Simulation summary

DFT-HSE06 run on alpha-quartz O2Si, defect pair of fluorine incorporated on the oxygen sublattice and phosphorus incorporated on the silicon sublattice, charge +1, spin 1/2, about C1 symmetry, nucleus: O with 1 P at 1.53 Å and 1 Si at 1.68 Å, 1.53 Å from the atom with the most spin (remark: this charge is never the stable one) finished: net p spin on the atom (in its PAW sphere) = 0.083 electrons
DFT-HSE06 run on baddeleyite-type HfO2, indium incorporated on the hafnium sublattice, charge +1, spin 1, about C1 symmetry, nucleus: O with 3 Hf at 2.04 to 2.16 Å, 2.65 Å from the atom with the most spin (remark: a lower, rearranged state exists) finished: net p spin on the atom (in its PAW sphere) = 0.076 electrons
DFT-HSE06 run on alpha-Al2O3 (R-3c), Ge on Al's site, charge -2, spin 1/2, about C3 symmetry, nucleus: O with 4 Al at 1.87 to 1.99 Å, 2.86 Å from the atom with the most spin, mean of 3 alike (remark: this charge is never the stable one) finished: net p spin on the atom (in its PAW sphere) = 0.024 electrons
DFT-HSE06 run on GaInO4Zn (P2/m, No. 10), defect pair of zinc on the gallium site and hydrogen at an interstitial site, Ga and Zn ordered in rows, charge +1, spin 1/2, about C1 symmetry, nucleus: O with 2 Ga at 1.90 to 2.14 Å and 2 Zn at 1.98 to 2.02 Å, 2.62 Å from the atom with the most spin finished: net p spin on the atom (in its PAW sphere) = 0.068 electrons